[ωB97M-V//r2SCAN+rVV10] β-Si3N4(0001) with 6.0 OH and 6.0 NH per nm², carrying the product of O-H* + Ru(EtCp)(dmpd) → O-Ru(EtCp)* + Hdmpd, reaction Ru(EtCp)* + H2 → RuH* + EtCpH, surface cell area 1.50 nm² (remark: not checked against measurements; a structure isn't fully relaxed; the reference surface relaxed to a lower form; the slab has a lower form): reaction energy (from the separated reactants to the separated products) = 3.35 eV, desorption energy of the gaseous product = 3.04 eV
[transition-state theory on r2SCAN+rVV10] amorphous HfO2 with 6.7 OH per nm², reaction O-H* + Hf(NO3)4 → O-Hf(NO3)3* + HNO3 at a full inhibitor layer of acetic acid (bound by AcOH + OH* → C2H3O2* + H2O; 6.7 per nm²), less one molecule per cell,, 1.19 nm² cell, gas at 10 Pa (remark: not checked against measurements; a surface atom is drawn up, over an unknown barrier; from a constrained structure, not a true saddle; one patch of a glass that a learned potential made; with estimated vibrations): Arrhenius activation energy of the reaction from the adsorbed state (250 °C) = 1.25 eV, log10 of the prefactor of the reaction from the adsorbed state in s⁻¹ (250 °C) = 13.1, log10 of the rate constant of the reaction from the adsorbed state in s⁻¹ (250 °C) = 1.0, log10 of the reverse rate constant in s⁻¹ (250 °C) = 9.0, log10 of the reaction probability per collision (250 °C) = -4.6
[transition-state theory on rev-vdW-DF2//r2SCAN+rVV10] clean W(110), H2O adsorbed on a full inhibitor layer of ethanethiol (bound by EtSH → C2H5S* + ½ H2; 6.1 per nm²), in-plane cell area 1.48 nm², pressure of the gas 10 Pa (remark: r2SCAN+rVV10 missed its lab check on layers' densities and losses): log10 of the equilibrium fractional coverage by the intact molecule, ignoring reactions (250 °C) = -7.9
[optB88-vdW//r2SCAN+rVV10] amorphous Ta2O5 with 4.7 OH/nm² after O-H* + Mo(C6H6)2 → O-Mo(C6H6)(C6H6·H)*, H2 adsorbed, surface cell area 1.27 nm² (remark: not checked against measurements; one patch of a glass that a learned potential made; the slab has a lower form): molecular adsorption energy (negative if bound) = -0.10 eV
[ωB97M-V//r2SCAN+rVV10] amorphous Al2O3 surface with an OH density of 7.2 nm⁻², MoO2Cl2 adsorbed on a full inhibitor layer of trimethoxy(phenyl)silane (bound by SiPh(OMe)3 + H* → SiC8H11O2* + CH4O; 1.8 per nm²), less one molecule per cell,, surface cell area 1.11 nm² (remark: not checked against measurements; includes a rearrangement of the surface; one patch of a glass that a learned potential made; the slab has a lower form): molecular adsorption energy (negative if bound) = -1.49 eV
[r2SCAN+rVV10] clean Cu(110), reaction [C6H6N]* + HfCl4 → Cl* + [C6H6N]HfCl3* at a full inhibitor layer of aniline (bound by aniline → C6H6N* + ½ H2; 3.7 per nm²), surface cell area 1.08 nm² (remark: not checked against measurements): reaction energy (from the separated reactants to the adsorbed products) = -0.38 eV
[r2SCAN+rVV10] clean TiN(100), reaction SiH3(NSi2H6) → SiH2(NSi2H6)* + H* at a full inhibitor layer of aniline (bound by aniline → C6H6N* + ½ H2; 4.5 per nm²), surface cell area 1.78 nm² (remark: not checked against measurements; its electronic state is in doubt): activation barrier (from the adsorbed state) = 1.66 eV
[optB88-vdW//r2SCAN+rVV10] bare cubic TaN(100), distorted, (ethylcyclopentadienyl)(pyrrolyl)ruthenium adsorbed, surface cell area 1.54 nm² (remark: not checked against measurements; a structure isn't fully relaxed; its electronic state is in doubt; the adsorbed molecule has a nearly broken bond; the ideal slab's distortion is peculiar to this cell): molecular adsorption energy (negative if bound) = -3.16 eV
[transition-state theory on optB88-vdW//r2SCAN+rVV10 (no better than guessing on published processes)] bare ruthenium (0001) substrate compared with a beta-Si3N4 (0001) substrate exposing 6.0 OH and 6.0 NH sites per nm², initial uptake of tris(acetylacetonato)ruthenium with no inhibitor, gas-phase precursor at a pressure of 10 Pa (remark: r2SCAN+rVV10 missed its lab check on sticking probabilities; first steps on ideal surfaces, not a film's selectivity; the slab has a lower form; this approach missed its lab check on selectivity; uptake on Ru(0001) may be too high; uptake on hydroxylated Si3N4 may be too high): log10 of the uptake rate on Ru(0001) over that on hydroxylated Si3N4 (150 °C) = 7.0, log10 of the uptake rate on Ru(0001) over that on hydroxylated Si3N4 (250 °C) = 7.2, log10 of the uptake rate on Ru(0001) over that on hydroxylated Si3N4 (350 °C) = 7.3
[transition-state theory on optB88-vdW//r2SCAN+rVV10] bare Ru(0001), tetrakis(ethylmethylamido)hafnium adsorbed on a full inhibitor layer of pyridine (bound by pyridine → pyridine*; 2.5 per nm²), 1.57 nm² cell (remark: not checked against measurements; with estimated vibrations): Arrhenius activation energy of molecular desorption (250 °C) = 1.04 eV, log10 of the rate constant of molecular desorption in s⁻¹ (150 °C) = 8.0, log10 of the rate constant of molecular desorption in s⁻¹ (250 °C) = 10.4, log10 of the rate constant of molecular desorption in s⁻¹ (350 °C) = 12.0
[r2SCAN+rVV10] disordered RuO2 layer on Ru(0001), with 3.8 OH per nm² (a model of ruthenium's native oxide), reaction O-H* + Hf(NMe2)4 → O-Hf(NMe2)3* + HNMe2 (Hf(NMe2)4 = tetrakis(dimethylamido)hafnium) at a full inhibitor layer of 3-hexyne (bound by hexyne → C6H10*; 0.6 per nm²), 1.57 nm² cell (remark: not checked against measurements; one patch of a glass that a learned potential made): reaction energy (from the separated reactants to the adsorbed products) = -3.52 eV
[optB88-vdW//r2SCAN+rVV10] Co(0001) slab carrying a complete H adlayer in the fcc hollows, reaction Ru(EtCp)2 → Ru(EtCp)* + EtCp* (Ru(EtCp)2 = bis(ethylcyclopentadienyl)ruthenium), surface cell area 0.84 nm² (remark: not checked against measurements): reaction energy (from the separated reactants to the adsorbed products) = 0.31 eV
[transition-state theory on optB88-vdW//r2SCAN+rVV10] OH-terminated a-MoO3 (4.1 OH/nm²) as a model for molybdenum native oxide, reaction Mo(PhEt)2 → Mo(PhEt)* + PhEt (Mo(PhEt)2 = bis(ethylbenzene)molybdenum), in-plane cell area 1.46 nm², pressure of the gas 10 Pa (remark: r2SCAN+rVV10 missed its lab check on sticking probabilities; a lower path may exist; an upper limit; from a constrained structure, not a true saddle; one patch of a glass that a learned potential made; the final products' energy is unknown; the product isn't quite the equation's; with estimated vibrations): log10 of the net rate per site in s⁻¹, ignoring competing reactions (150 °C) = 2.9, log10 of the net rate per site in s⁻¹, ignoring competing reactions (250 °C) = 4.0, log10 of the net rate per site in s⁻¹, ignoring competing reactions (350 °C) = 4.1, log10 of the net rate per site in s⁻¹, ignoring competing reactions (450 °C) = 4.0
[rev-vdW-DF2//r2SCAN+rVV10] La2O3(0001) (hexagonal, hydroxylated, 10.0 OH/nm²), reaction Ru(tmm)(CO)3 → Ru(tmm)(CO)2* + CO (Ru(tmm)(CO)3 = tricarbonyl(trimethylenemethane)ruthenium), surface cell area 1.20 nm² (remark: not checked against measurements; other bonds change too; the slab has a lower form; the surface has many forms, and lower ones may exist): reaction energy (from the separated reactants to the adsorbed products) = 0.81 eV, reaction energy (from the separated reactants to the separated products) = 0.92 eV, desorption energy of the gaseous product = 0.11 eV
[transition-state theory on rev-vdW-DF2//r2SCAN+rVV10] clean Mo(110), reaction MoF6 → MoF4* + F* + F* at a full inhibitor layer of butanethiol (bound by BuSH → C4H9S* + ½ H2; 5.9 per nm²), in-plane cell area 1.54 nm², pressure of the gas 10 Pa (remark: not checked against measurements; each molecule is taken to wait as the bound ion; from a constrained structure, not a true saddle; the adsorbed precursor is ionized, so this holds only at about one per cell; the inhibitors move aside, over an unknown barrier; the product can fall back, so it assumes a further step that takes 1 s; the top may be a constrained point on the way into the layer; with estimated vibrations): log10 of the net rate per site in s⁻¹, ignoring competing reactions (250 °C) = -5.8, log10 of the net rate per site in s⁻¹, ignoring competing reactions (400 °C) = -5.1, log10 of the net rate per site in s⁻¹, ignoring competing reactions (550 °C) = -6.3
[r2SCAN+rVV10] clean NiAl(110), reaction [C4H9S]* + HfCl4 → Cl* + [C4H9S]HfCl3 at a full inhibitor layer of butanethiol (bound by BuSH → C4H9S* + ½ H2; 6.5 per nm²), less one molecule per cell,, surface cell area 0.92 nm² (remark: not checked against measurements; a structure isn't fully relaxed; the reference layer relaxed to a lower form; the top may be a constrained point on the way into the layer): transition-state energy (relative to the separated reactants) = 3.03 eV
[transition-state theory on r2SCAN+rVV10] clean C54-TiSi2(001), H2O adsorbed on a full inhibitor layer of bis(dimethylamino)dimethylsilane (bound by SiMe2(NMe2)2 → SiC4H12N* + C2H6N*; 1.3 per nm²), surface cell area 1.57 nm² (remark: this method missed its lab check on layers' densities and losses; the slab has a lower form): Arrhenius activation energy of molecular desorption (250 °C) = 0.69 eV, log10 of the prefactor of molecular desorption in s⁻¹ (250 °C) = 15.8, log10 of the rate constant of molecular desorption in s⁻¹ (150 °C) = 7.5, log10 of the rate constant of molecular desorption in s⁻¹ (250 °C) = 9.1, log10 of the rate constant of molecular desorption in s⁻¹ (350 °C) = 10.2, log10 of the rate constant of molecular desorption in s⁻¹ (450 °C) = 10.9
[transition-state theory on rev-vdW-DF2//r2SCAN+rVV10] Si(100)-(2×1), with one H on each dimer atom, carrying the product of RuO4 → RuO3* + O* (with further changes of bonds, opening one of the surface's Si-Si bonds, with one of its O inserted into a bond of the surface), reaction RuO(μ-O)2* + H2 → RuH(OH)(μ-O)2*, in-plane cell area 1.18 nm², pressure of the gas 10 Pa (remark: not checked against measurements; its electronic state is in doubt; other bonds change too; the precursor's own reaction is doubtful; the product can fall back, so it assumes a further step that takes 1 s; the reference surface relaxed to a lower form; the surface rearranged as it relaxed): log10 of the net rate per site in s⁻¹, ignoring competing reactions (150 °C) = -1.6, log10 of the net rate per site in s⁻¹, ignoring competing reactions (250 °C) = -2.1, log10 of the net rate per site in s⁻¹, ignoring competing reactions (350 °C) = -3.4, log10 of the net rate per site in s⁻¹, ignoring competing reactions (450 °C) = -4.3